{"formula": "monoclinic aluminium niobate", "xc": "hybrid DFT (HSE06)", "calculated energy band gap [eV]": 5.1}
{"formula": "calcium carbonate", "sg": "P321, trigonal", "xc": "hybrid DFT (HSE06)", "calculated energy band gap [eV]": 7.0}
{"formula": "C14H15BrN2O", "sg": "P21, monoclinic", "xc": "hybrid DFT (HSE06)", "calculated energy band gap [eV]": 5.0}
{"formula": "ScNbSnC", "sg": "P63mc", "xc": "DFT (r2SCAN)", "calculated energy band gap [eV]": 0.0}